With DFT (r2SCAN), we obtain for Cu substituting for Mg in MgTi3C [Pm-3m] (1 in 7) a unit-cell parameter a of 4.229 Å, a ⟨d⟩ from the doped site to its 12 NNs of 2.919 Å and a change in cell volume per atom of -1.277 %.

With rVV10, we obtain for a neutral hafnium-on-vanadium antisite defect (Hf_V) in HfVS₄ [P3̄m1] (36 atoms/cell) (remark: doubtful: the cells may differ in a second way, such as a distortion that only some of them made, so their differences needn't come from the stated change) a near-Fermi-level density of states (DOS, window half-width ≈ 0.4 eV) of 0.373 states/eV per atom, a total spin moment per cell of 5.011 Bohr magnetons and a largest on-site spin moment of 1.157 Bohr magnetons.

Calculations on RhPt₃(112̄0) [R3̄m] (8.2 Å thick) with mBEEF (remark: doubtful: it includes the strain energy of another functional's geometry) yield an E_surf of 2.11 J m⁻².

Calculations on Sb substituting for Sn in La4Sn3 [I-43d] (1 in 12) with r2SCAN+SOC yield a ΔE_sub of -0.95 eV.

With hybrid DFT (HSE06), we obtain for RbTiSe₂ [C2/c] a unit-cell parameter a of 7.804 Å, a cell parameter along the b axis of 12.46 Å, a lattice parameter c of 6.059 Å, a crystallographic density Dx of 3.589 g cm⁻³, an avg. NN distance rNN of 2.756 Å and a lattice angle β of the conventional cell of 113.7 °.

With DFT (PBEsol), we obtain for NaLiCaBr4 [Cm] a CBM effective mass of 0.34 mₑ.

With LAK, we obtain for body-centered cubic W a near-Fermi-level density of states (DOS, window half-width ≈ 0.4 eV) of 0.384 states/eV per atom.

With DFT (LDA), we obtain for a (112̄0) thin film of YbHg₂ (thickness of about 10 Å, with substitution of the outermost Hg by Au) (remark: 4f levels left out) a computed VBM–CBM gap of 0.00 eV.